Computed values

TaNO (I41md) was studied in CAM-B3LYP, where its calculated band-gap energy equals 5.46 eV. When TaNO (phase not stated) is measured, the band gap is 2.4 eV (approximate).
Within hybrid DFT (HSE06), CsSTeY (R3m) is found to have a calculated band-gap energy of 1.96 eV.
Ag2Rb2S4Th (C2/m) was studied in HSEsol, where its calculated band-gap energy equals 2.32 eV.
Within mBJ, β-Ag2CdI4 (I-42m) is found to have a calculated band-gap energy of 3.05 eV.